First-principles data

rubidium lithium nickel fluoride Rb2LiNiF6 in No. 225, magnetic moments reversed on every other (001) plane
functional: DFT-r2SCAN
remark: doubtful: it includes the strain energy of another functional's geometry
E − E(FM start): -124.9 meV per Ni atom

ScPd2Ni in P4/mmm, spins alternating (001) planes
functional: BEEF-vdW
remark: doubtful: it includes the strain energy of another functional's geometry
E − E(FM start): 1.62 meV per Ni atom